DFT results

r2SCAN meta-GGA predicts that Hf3Zr3N2 (hafnium zirconium nitride) in R32, no. 155 (P = 9 GPa) has a volumetric change of -5.245 %.